compound; symmetry; system; functional; result
Zn3Al2S6; R3, No. 146; T = 600 K; r2SCAN meta-GGA; "third- to second-order force ratio F3/F2 in percent at classical thermal displacements 26; percentage share of four-phonon interactions in the scattering of heat-conducting phonons 16; wave-like tunneling share of κL in percent 4"
indium(III) selenide; Cc, No. 9; electrons; HSE06 + SOC; "thermopower at 600 K for a doping level of 1e+18 cm⁻³ -348 μV/K; thermopower at 600 K for a doping level of 1e+19 cm⁻³ -166 μV/K; thermopower at 600 K for a doping level of 1e+20 cm⁻³ -53 μV/K"
Ba4BiPO; I4mm, No. 107; holes; HSE06 + SOC; "thermopower at 900 K for a doping level of 1e+18 cm⁻³ 343 μV/K; thermopower at 900 K for a doping level of 1e+19 cm⁻³ 334 μV/K; thermopower at 900 K for a doping level of 1e+20 cm⁻³ 159 μV/K; thermopower at 900 K for a doping level of 1e+21 cm⁻³ 57 μV/K"
Ca10(AsO4)6Se; P-3, No. 147; T = 300 K; r2SCAN meta-GGA; "phononic part of the thermal conductivity for heat flow along the crystallographic a axis 1.3 W/m·K; b-axis lattice thermal conductivity 1.3 W/m·K; κ_lat (c axis) 1.5 W/m·K"
Zr3O; R-3c, No. 167; Zr 3d core level, reference: zirconium, in space group 194; r2SCAN meta-GGA; "core-level binding energy referenced to the Fermi level 179.06 eV; binding energy shift ΔEB 0.26 eV; initial-state shift 0.16 eV; core-level shift due to final-state effects 0.09 eV"
C14 HfFe2; -; -; DFT (PBEsol); "λep (minority spin) 0.54; transport EPC parameter in the minority spin channel 0.54"
SnS2; R-3m; -; r²SCAN and r²SCAN+rVV10; wavenumber of the highest-lying longitudinal polar phonon 359 cm-1
FeAsSe; P21/c, No. 14; T = 300 K; r2SCAN meta-GGA; "median mean free path of heat-carrying phonons 69 nm; median group velocity vg of the heat carriers 3.3 km s⁻¹; median lifetime of heat-carrying phonons 20 ps"